Mg6Cd4Ti8O9(0001) surface (P-3m1) by RPBE (remark: on (0001), next to Cd) => RPBE energy barrier for dissociative chemisorption of H2(g) 1.98 eV, RPBE transition-state energy for H2 dissociation 1.98 eV, RPBE energy of H2 fragments coadsorbed on neighboring sites 1.58 eV
MgCo8CdB8(010) surface (P2/c) by RPBE (remark: on (010), next to Cd and Mg) => RPBE energy barrier for dissociative chemisorption of H2(g) 0.98 eV, RPBE transition-state energy for H2 dissociation 0.98 eV, RPBE energy of H2 fragments coadsorbed on neighboring sites 0.10 eV
Rh2SnTe(101) surface (Pmn2_1) by RPBE (remark: on the Te side of (101), nearest to Rh) => RPBE energy barrier for dissociative chemisorption of H2(g) 0.22 eV, RPBE transition-state energy for H2 dissociation 0.22 eV
Ni3Ga2Al (P-3m1), (01-12) surface by RPBE (remark: on (01−12), next to Ni) => RPBE energy barrier for dissociative chemisorption of H2(g) 0.52 eV, RPBE transition-state energy for H2 dissociation 0.52 eV, RPBE energy of H2 fragments coadsorbed on neighboring sites -0.06 eV
CuInS2 (Cm), (010) surface by RPBE (remark: on (010), nearest to In and S) => RPBE energy barrier for dissociative chemisorption of H2(g) 0.66 eV, RPBE transition-state energy for H2 dissociation 0.66 eV
RuSbAs(102) surface (P2_12_12_1) by RPBE (remark: on (102), nearest to Ru) => RPBE energy barrier for dissociative chemisorption of H2(g) 0.10 eV, ΔE‡(H2* dissociation, RPBE) 0.07 eV, RPBE transition-state energy for H2 dissociation -0.30 eV, RPBE energy of H2 fragments coadsorbed on neighboring sites -0.31 eV
Hf3Cd4B4(0001) surface (R-3m) by RPBE (remark: on (0001), nearest to Cd) => RPBE energy barrier for dissociative chemisorption of H2(g) 1.80 eV, RPBE transition-state energy for H2 dissociation 1.80 eV
LiMgNiZn3(10-11) surface (R3m) by RPBE (remark: on the NiZn2 side of (10−11), nearest to Ni) => RPBE energy barrier for dissociative chemisorption of H2(g) 0.18 eV
Ni3SnGe (R-3m), (0001) surface by RPBE (remark: on (0001), next to Ni) => RPBE energy barrier for dissociative chemisorption of H2(g) 0.52 eV, RPBE transition-state energy for H2 dissociation 0.52 eV, RPBE energy of H2 fragments coadsorbed on neighboring sites -0.31 eV
AgCu3O4(001) surface (P2/m) by RPBE (remark: on (001), next to Ag and O) => RPBE energy barrier for dissociative chemisorption of H2(g) 0.72 eV, RPBE transition-state energy for H2 dissociation 0.72 eV, RPBE energy of H2 fragments coadsorbed on neighboring sites -0.13 eV
La2Ni2Sn3Sb(001) surface (Pmma) by RPBE (remark: on (001), next to La and Sb) => RPBE energy barrier for dissociative chemisorption of H2(g) 0.84 eV, RPBE transition-state energy for H2 dissociation 0.84 eV, RPBE energy of H2 fragments coadsorbed on neighboring sites 0.77 eV